When interstitial O in non-crystalline Ga-Zn oxide of metal ratio Ga:Zn = 2:1 (site geometry at q = 0: peroxide, O(1)–Ga 1.90 Å, O(1)–Zn 2.15, 2.31 Å, O(2)–Zn 2.01, 2.04 Å, EF = EC, ½O2 reference) is calculated with DD-PBE0 (remark: a learned potential made the glass; not checked against measurements, and a related check on crystals missed; one site in one model), the energy required to form the defect in charge state 0 is 0.99 eV and the energy required to form the defect in charge state -2 is -3.26 eV.
When CHOH adsorbed on Si-terminated NbSi2(10-12) is calculated with optB88-vdW//rev-vdW-DF2 (remark: the same calculation in rev-vdW-DF2 missed its lab check; the surface itself rearranges), the E_f [CH4(g)/H2O(g)/H2(g) reference] is 1.33 eV.
When F on O's site in amorphous In-Ga oxide (In:Ga = 1:2) (at an O site originally bonded to Ga at 1.90 Å, Ga at 1.90 Å, Ga at 1.97 Å, In at 2.54 Å, Fermi level at the conduction band minimum, against ½F2 and ½O2) is calculated with HISS (remark: a learned potential made the glass; not checked against measurements; one site in one model), the energy required to form the defect in charge state +1 is 0.49 eV.
When chlorine substituting for oxygen in amorphous indium gallium zinc oxide (In:Ga:Zn = 1:3:6) (O site with original O–Zn bond lengths of 1.93, 1.98, 2.00 and 2.11 Å, EF at the CBM, referenced to ½Cl2 and ½O2) is calculated with HISS (remark: a learned potential made the glass; not checked against measurements; one site in one model), the energy required to form the defect in charge state +1 is 1.62 eV and the energy required to form the defect in charge state -1 is 3.13 eV.
When Ru(CH3C(CH2)CHC(CH2)CH2)/Ru(10-15) is calculated with optB88-vdW//rev-vdW-DF2 (remark: the same calculation in rev-vdW-DF2 missed its lab check), the formation energy, ΔE_form, using solid Ru, CH4 gas and H2 gas as references is 4.31 eV.
We ran optB88-vdW//rev-vdW-DF2 on Ir(CO)(acac) adsorbed on the (211) facet of Ir (acac: acetylacetonate) (remark: the same calculation in rev-vdW-DF2 missed its lab check) and found that its formation energy taking Ir(s), CH4(g), H2O(g) and H2(g) as the reference states is 4.27 eV.
We ran optB88-vdW//rev-vdW-DF2 on atomic P on Mo(110) (remark: the same calculation in rev-vdW-DF2 missed its lab check) and found that its ΔE_form (ref. PH3(g) and H2(g)) is -2.38 eV.
When SiCl2OH surface species on a Mo3Si(110) slab with silicon termination is calculated with optB88-vdW//rev-vdW-DF2 (remark: the same calculation in rev-vdW-DF2 missed its lab check), the formation energy (gas-phase reference states: H2O, SiH4, HCl, H2) is -3.83 eV.
When SiH3SiH2SiH2 adsorption on Si-terminated MnP-type RhSi(011), axes ordered b < a < c is calculated with rev-vdW-DF2 (remark: this method missed its lab check), the ΔE_form (ref. SiH4(g) and H2(g)) is -1.84 eV.
When atomic H adsorbed on Ni/Si-terminated NiSi(111) precovered with 2.6 Si per nm² (1.16 nm² cell) is calculated with optB88-vdW//rev-vdW-DF2 (remark: the same calculation in rev-vdW-DF2 missed its lab check on clean surfaces), the ΔE_form, H2(g) reference is -0.35 eV and the coverage-induced change in adsorption energy from the clean surface (positive if weaker) is 0.26 eV.
When CHOH(ads) on hex. MoSi2(10-11) (Si-term.) is calculated with r²SCAN+rVV10//rev-vdW-DF2 (remark: the same calculation in rev-vdW-DF2 missed its lab check), the E_f [CH4(g)/H2O(g)/H2(g) reference] is 1.39 eV.
We ran DFT-r2SCAN on amorphous indium gallium zinc oxide (In:Ga:Zn = 3:1:2 in atomic ratio) with interstitial fluorine (site occupied as fluoride at defect charge -1, In cations 2.26, 2.27 and 2.48 Å from F, electron chemical potential at the CBM, ½F2 reference state) (remark: a learned potential made the glass; not checked against measurements; one site in one model; includes a lasting rearrangement of the glass) and found that its energy required to form the defect in charge state -1 is -2.84 eV.